ordered CuIn$_{0.5}$Ga$_{0.5}$O$_2$ in Pmma, #51, neutral missing Ga atom (v$_\text{Ga}$), 32 atoms/cell; HSE06; calculated HOMO-LUMO gap 0.000 eV; total spin moment m$_s$ of the cell 3 Bohr magnetons; maximum spin magnetic moment on a single atom 0.277 Bohr magnetons
Ru$_3$Fe, (0001) slab, thickness ≈ 8 Å, Pd substituted for the outermost Fe; PBE; D(E) averaged from about 0.2 eV below to about 0.2 eV above E$_F$ 1.087 states/eV per atom; DOS spin polarization near E$_F$ 0.89 %; maximum spin magnetic moment on a single atom 1.065 Bohr magnetons
Zn3SeTe2 in P3m1; PBEsol; atomic volume 26.1 Å³/atom
SnGe3Si2N8 in Pm, neutral Si interstitial, 28-atom cell; PBEsol0; calculated largest gap near E$_F$ 1.597 eV; calculated HOMO-LUMO gap 1.597 eV